{"formula": "MoWTe2Se2", "case": "freestanding sheet", "xc": "DFT-PBE", "remark": "doubtful: it includes the strain energy of another functional's geometry", "ΔE_mix vs. isostructural 2D WMoTe4 and 2D WMoSe4 [meV atom⁻¹]": 10.22}
{"formula": "(001) tantalum disilicide surface", "sg": "I4/mmm", "case": "12.2 Å film", "xc": "revPBE", "DOS within ~0.2 eV of E_F [states/eV per atom]": 0.320}
{"formula": "ordered BeSe0.5S0.5", "sg": "P-4m2", "xc": "DFT-PBE", "maximum phonon frequency at Γ (simulation cell) [cm-1]": 632.2, "ΔE_mix vs. F-43m BeSe and F-43m BeS [meV atom⁻¹]": 15.81}
{"formula": "sperrylite (platinum diarsenide)", "xc": "DFT-r2SCAN", "VRH shear modulus G [GPa]": 99.18, "Young's modulus E in the Hill approximation [GPa]": 244.5, "elastic modulus C11 [GPa]": 332.0, "elastic modulus C12 [GPa]": 62.57, "elastic modulus C44 [GPa]": 80.66, "ν_H": 0.233}
{"formula": "(001) W2Ta surface", "sg": "Fmmm", "case": "20.4 Å film", "xc": "DFT-PBEsol", "DOS within ~0.2 eV of E_F [states/eV per atom]": 0.561}
{"formula": "(010) ordered Hf0.5Ti0.5Ge surface", "sg": "Amm2", "case": "5.7 Å film", "xc": "DFT-PBEsol", "surface energy σ [J/m2]": 1.80}
{"formula": "(11-20) MnNa2N2 surface", "sg": "P-3m1", "case": "7.4 Å film", "xc": "DFT-PBEsol", "surface energy σ [J/m2]": -0.17}
{"formula": "ordered Ta0.25Nb0.75", "sg": "Fm-3m", "xc": "optB88-vdW", "cell volume per atom [Å³ per atom]": 18.1}
{"formula": "(0001) tantalum digermanide surface", "sg": "P6_222", "case": "9.0 Å film", "xc": "rev-vdW-DF2", "DOS within ~0.2 eV of E_F [states/eV per atom]": 0.836}
{"formula": "BeCdSeTe", "sg": "P3m1", "case": "Sb substituting for Te, 1 in 9", "xc": "WC", "theoretical widest DOS gap near the Fermi level E_F [eV]": 1.041, "theoretical HOMO-LUMO gap [eV]": 0.000}
{"formula": "ordered GaTe0.5Se0.5", "sg": "R3m", "case": "freestanding sheet, 3 layers", "xc": "PBE+D3(BJ)", "remark": "doubtful", "electron affinity χ [eV]": 3.90}
{"formula": "W2NbCrN4", "sg": "P3m1", "case": "S substituting for N (site 6 of 8), 4.17% S", "xc": "DFT-r2SCAN", "length of lattice vector a [angstrom]": 2.861, "lattice parameter c [angstrom]": 22.58, "⟨d⟩ from the doped site to its 6 NNs [angstrom]": 2.326, "per-atom volume change ΔV/V_0 [%]": 1.984}
{"formula": "ordered BaSe0.75S1.25", "sg": "P1", "xc": "DFT-r2SCAN", "length of lattice vector a [angstrom]": 4.861, "lattice parameter b [angstrom]": 9.201, "lattice parameter c [angstrom]": 9.560}
{"formula": "Ga6P5As", "sg": "R3", "xc": "HSE06@PBE", "theoretical widest DOS gap near the Fermi level E_F [eV]": 1.895, "theoretical HOMO-LUMO gap [eV]": 1.895}
{"formula": "AlBN2", "sg": "Cm", "case": "(010) surface, 6.8 Å film", "xc": "HSE06@PBE", "theoretical band-gap energy [eV]": 3.05}
{"formula": "Cd4SSe2Te", "sg": "P3m1", "case": "neutral Se vacancy defect (site 2 of 2), 32-atom cell, from the pure elements", "xc": "PET-MAD-S 1.6 (machine-learned potential)", "remark": "doubtful", "defect formation energy [eV]": 3.00}
{"formula": "(100) Co2LaGe2 surface", "sg": "I4/mmm", "case": "8.0 Å film", "xc": "DFT-r2SCAN", "vacuum work function [eV]": 4.07}
{"formula": "(100) AgPd2Ti surface", "sg": "Pmmn", "case": "4.6 Å film", "xc": "DFT-PBE", "surface energy σ [J/m2]": 1.23}
{"formula": "(001) Pt4Ru surface", "sg": "Immm", "case": "13.8 Å film", "xc": "DFT-PBE", "remark": "doubtful: it includes the strain energy of another functional's geometry", "surface energy σ [J/m2]": 1.77}
{"formula": "HfZrO4", "sg": "P21/m", "case": "(010) surface, 5.4 Å film", "xc": "DFT-PBE", "mean nearest-neighbour (NN) spacing [angstrom]": 2.017, "distance between the top and bottom atomic planes of the slab [angstrom]": 5.093, "smallest interatomic separation [angstrom]": 1.935}
{"formula": "PbSnSe2", "case": "freestanding sheet", "xc": "MACE-MPA-0 (machine-learned potential)", "ΔE_mix vs. isostructural 2D SnSe and 2D PbSe [meV atom⁻¹]": -3.349}
{"formula": "ordered GaTe0.25Se0.75", "sg": "P3m1", "case": "Br substituting for Se (site 6 of 6), 1 in 18", "xc": "PBE+D3(BJ)", "length of lattice vector a [angstrom]": 3.874, "lattice parameter c [angstrom]": 32.07, "⟨d⟩ from the doped site to its 3 NNs [angstrom]": 2.693, "per-atom volume change ΔV/V_0 [%]": 0.363}
{"formula": "(001) diamond cubic elemental silicon surface", "case": "16.3 Å film, hydrogen-capped", "xc": "DFT-PBE", "surface energy referenced to the bulk and molecular H2 [J/m2]": 0.471}
{"formula": "AgSc", "case": "(110)-oriented slab, about 7 Å thick", "xc": "DFT-PBEsol", "length of lattice vector a [angstrom]": 3.381, "lattice parameter b [angstrom]": 4.781, "mean nearest-neighbour (NN) spacing [angstrom]": 2.863, "thickness between the outermost atoms [angstrom]": 4.777}